- AgAuBr2 [C2/m, monoclinic]: r2SCAN+rVV10 minimum gold–bromine bond distance d_min 2.43 Å, minimum silver–bromine bond distance d_min 2.86 Å
- Sc4PtAg [F-43m, cubic]: DFT (r2SCAN) minimum scandium–platinum bond distance d_min 2.68 Å, minimum scandium–silver bond distance d_min 2.96 Å
- LaPdPtIn [P63mc]: DFT (r2SCAN) minimum platinum–indium bond distance d_min 2.77 Å, minimum palladium–indium bond distance d_min 2.79 Å, minimum lanthanum–palladium bond distance d_min 3.09 Å
- Zr2Cd [I4/mmm]: DFT (r2SCAN) NN Cd–Cd separation 3.09 Å, NN Zr–Zr separation 3.09 Å
- MnIn2CrO6 [P1, triclinic]: r2SCAN+U minimum manganese–oxygen bond distance d_min 1.93 Å, minimum chromium–oxygen bond distance d_min 1.95 Å, minimum indium–oxygen bond distance d_min 2.08 Å
- PuOsB4 [Cmmm, orthorhombic]: DFT (r2SCAN) NN B–B separation 1.74 Å, minimum osmium–boron bond distance d_min 2.26 Å, minimum plutonium–boron bond distance d_min 2.65 Å
- HfZr2TiN [P4/mmm, tetragonal]: DFT (r2SCAN) minimum titanium–nitrogen bond distance d_min 2.06 Å, minimum zirconium–nitrogen bond distance d_min 2.30 Å, minimum hafnium–zirconium bond distance d_min 3.09 Å
- Pd2PtZn4 [Cmmm, orthorhombic]: DFT (r2SCAN) minimum palladium–zinc bond distance d_min 2.59 Å, minimum platinum–zinc bond distance d_min 2.59 Å
- Sr2AuO2Cl [R-3m, rhombohedral]: DFT (r2SCAN) minimum gold–oxygen bond distance d_min 2.01 Å, minimum strontium–oxygen bond distance d_min 2.40 Å, minimum strontium–chlorine bond distance d_min 3.15 Å
- ScFeRu4Ga2 [P4/mmm, tetragonal]: DFT (r2SCAN) minimum iron–ruthenium bond distance d_min 2.57 Å, minimum ruthenium–gallium bond distance d_min 2.57 Å, minimum scandium–ruthenium bond distance d_min 2.69 Å
- MoB2 [P6_3/mmc, hexagonal]: DFT (r2SCAN) NN B–B separation 1.74 Å, minimum molybdenum–boron bond distance d_min 2.22 Å
- Mg3Rh3Ga2 [Immm, orthorhombic]: DFT (r2SCAN) minimum rhodium–gallium bond distance d_min 2.51 Å, minimum magnesium–rhodium bond distance d_min 2.63 Å
- Sc6Co2Pd [Immm, orthorhombic]: DFT (r2SCAN) NN Co–Co separation 2.13 Å, minimum scandium–cobalt bond distance d_min 2.51 Å, minimum scandium–palladium bond distance d_min 2.80 Å
- CaHf2F11 [Ibam, orthorhombic]: DFT (r2SCAN) minimum hafnium–fluorine bond distance d_min 2.01 Å, minimum calcium–fluorine bond distance d_min 2.34 Å
- Nb2CSb2 [R-3m, rhombohedral]: r2SCAN+rVV10 minimum niobium–carbon bond distance d_min 2.20 Å, minimum niobium–antimony bond distance d_min 2.99 Å
- YAg3Zn2 [P6_3/mmc, hexagonal]: DFT (r2SCAN) minimum silver–zinc bond distance d_min 2.62 Å, NN Ag–Ag separation 2.91 Å, minimum yttrium–zinc bond distance d_min 3.10 Å
- CaIrO3-type Fe2O3: r2SCAN+U minimum iron–oxygen bond distance d_min 2.00 Å
- Rb4AuBrCl2 [I4/mmm, tetragonal]: r2SCAN+rVV10 minimum rubidium–gold bond distance d_min 3.35 Å, minimum rubidium–bromine bond distance d_min 3.35 Å, minimum rubidium–chlorine bond distance d_min 3.35 Å
- BiNpBr6 [C2/m, monoclinic]: r2SCAN+rVV10 minimum bismuth–bromine bond distance d_min 2.86 Å, minimum neptunium–bromine bond distance d_min 2.86 Å
- VCoNiZn [F-43m]: DFT (r2SCAN) minimum cobalt–zinc bond distance d_min 2.48 Å, minimum vanadium–nickel bond distance d_min 2.48 Å
- LaCe3Sm2N6 [C2/m, monoclinic]: DFT (r2SCAN) minimum cerium–nitrogen bond distance d_min 2.47 Å, minimum samarium–nitrogen bond distance d_min 2.55 Å, minimum lanthanum–nitrogen bond distance d_min 2.62 Å
- CaTi2O5 [Cmcm]: DFT (r2SCAN) minimum titanium–oxygen bond distance d_min 1.80 Å, minimum calcium–oxygen bond distance d_min 2.22 Å
- Ba5Sr2Au4 [C2/m, monoclinic]: DFT (r2SCAN) minimum strontium–gold bond distance d_min 3.20 Å, minimum barium–gold bond distance d_min 3.27 Å
- MgV2O4 [Cm, monoclinic]: r2SCAN+U minimum vanadium–oxygen bond distance d_min 1.92 Å, minimum magnesium–oxygen bond distance d_min 1.96 Å